Simulation summary

r2SCAN ΔSCF gives Ga-site Rh in wurtzite GaN (charge +2, atom: N with 1 Rh at 1.92 Å and 3 Ga at 2.02 Å, 1.9 Å from the defect) (remark: such values missed their lab check; less sure, as charge may have moved towards the hole) a core-level N 1s binding-energy shift (relative to the perfect crystal) of 1.57 eV and a final-state (screening) part of the N 1s shift (relative to the perfect crystal) of -0.58 eV.
r2SCAN on HSE06 geometries predicts that a complex of Si-site Ga and the Li interstitial in α-quartz SiO₂ (charge -1, spin 1/2, about C1 symmetry, nucleus: O with 1 Si at 1.57 Å and 1 Ga at 1.88 Å, 1.88 Å from the atom with the most spin) (remark: this charge is never the stable one; in a test radical the isotropic part was over 25% off the all-electron value) has an isotropic ¹⁷O hyperfine coupling a of -123 MHz and an axial ¹⁷O hyperfine coupling b (A∥ = a + 2b) of -19.4 MHz.
DFT (r2SCAN) gives an O atom (neighbours Ga at 1.82 Å (which has 4 O), Ga at 1.89 Å (5 O), Ga at 1.94 Å (5 O); 3.33 Å from the defect) at interstitial H (charge -1; as H on metal; nearest metals Zn at 1.7 Å, Ga at 1.7 Å, Ga at 2.6 Å, Ga at 2.6 Å and Ga at 3.3 Å) in Ga-Zn-O in the amorphous phase (Ga:Zn at. ratio 5:1) (remark: such values missed their lab check; a learned potential made the glass; usually not the lowest form at this charge) a quadrupole coupling C_Q of ¹⁷O of 4.53 MHz and a field-gradient asymmetry η of 0.45.
r2SCAN-D4//ωB97X-D3(BJ) gives the gas-phase protolysis WH2Cp2 + CH3SH → WH2(CH3S)Cp + CpH (remark: the same calculation in ωB97M-V missed its lab check on transition metals' reaction enthalpies) a reaction enthalpy at 298 K of 145.8 kJ/mol.